OFR2 run on Ga8P5As3 (space group P3m1, #156), substitutional Ge on the Ga site (GeGa) (site 2 of 8), 1/24 substitution (remark: doubtful: it includes the strain energy of another functional's geometry) finished: ΔE_sub = 1.65 eV
r²SCAN-L run on Ga3BiSb2Se6Te3 (space group P31m) (remark: doubtful: it includes the strain energy of another functional's geometry) finished: formation energy = -0.30 eV/atom
DFT-PBEsol run on Mn2Co21B6 (space group Fm-3m, #225), substitutional Zn on the Co site (ZnCo) (3-fold site), 1/21 substitution finished: ΔE_sub = 0.55 eV
DFT-PBEsol run on Ta5WC6 (space group C2/m, #12), substitutional Ge on the C site (GeC) (next to 4 Ta and 2 W), 1/18 substitution (remark: doubtful) finished: ΔE_sub = 3.60 eV
hybrid DFT (HSE06) run on K2PdH6 (space group Fm-3m, #225) finished: bulk modulus K = 16 GPa
HISS run on (100) WRh3 surface (space group Pmmn, #59), 6.5 Å thick film finished: density of states N(E) averaged over approximately EF ± 0.2 eV = 0.670 states/eV per atom
HISS run on (100) Ti2Pd2Ag surface (space group P4/mbm, #127), 7.4 Å thick film finished: density of states N(E) averaged over approximately EF ± 0.2 eV = 0.631 states/eV per atom
AM05 run on MnAl5 (space group P2_1/m, #11), substitutional Pb on the Al site (PbAl) (site 4 of 4), 1/30 substitution finished: density of states N(E) averaged over approximately EF ± 0.4 eV = 0.538 states/eV per atom
DFT-PBEsol run on FrMnSb (space group P4/nmm, #129), substitutional Ge on the Sb site (GeSb), 1/8 substitution finished: ΔE_sub = 0.96 eV
HSE03 run on MnGa2SbO8 (space group Cmmm, #65), neutral O vacancy (VO) (next to 2 Ga and 1 Sb), 24-atom simulation cell finished: net spin magnetization integrated over the cell = 6 μB, largest local magnetic moment (spin contribution) = 2.754 μB
r²SCAN+D3(BJ) run on Ba2CaLa3Ge3Sn3 (space group C2, #5) finished: volume = 30.8 Å3/atom
hybrid DFT (HSE06) run on (010) LiTlZnSe2 surface (space group C2/m, #12), 8.3 Å thick film finished: ionization potential = 5.45 eV